Computed values

r2SCAN predicts that the (110) face of L21 Co2FeGa has an E_vac − EF of 4.69 eV.